monoclinic Ag3SbTe4(110) (C2/m, #12), a half layer of Ag termination above 2 Te
functional: r²SCAN+rVV10
work function: 4.96 eV

RbB5O6(OH)4·2H2O (Aea2), (010) surface, ending in H over H
functional: r²SCAN+rVV10
γ_surf: 0.25 J/m^2

monoclinic W2Sr3O9(110) (C2/c, #15), a half layer of O termination above O, W, SrO, a half layer of O and SrO, from the bulk band edges
functional: r2SCAN
ionisation energy: 6.66 eV

triclinic Mo2K2O7(001) (P-1, #2), O termination above K, from the bulk band edges
functional: HSE06
ionisation energy: 7.45 eV

monoclinic Mg3Ba2Si4(20-1) (C2/m, #12), Mg termination above Si and 2 Si
functional: r2SCAN
γ_surf: 0.70 J/m^2

triclinic Bi2BaF12 (P-1, #2)
functional: r²SCAN+rVV10
exfoliation energy per unit area: 19.9 meV Å⁻²
E_exf per atom: 32 meV per atom
single-layer ionization energy (IE): 11.07 eV

tetragonal W2BiAgO8(112) (I-4, #82), O termination above 2 O and, on the other side, O termination above O
functional: r2SCAN
mean surface excess energy per unit area: 0.42 J/m^2
empty surface state depth below EC: 0.15 eV
average of the principal surface stresses (mean of both faces, tension positive): 0.4 N/m

triclinic CrBaP2O7(011) (P-1, #2), O termination above O and Ba
functional: r²SCAN+U
direction-averaged surface stress (tensile positive): 0.3 N/m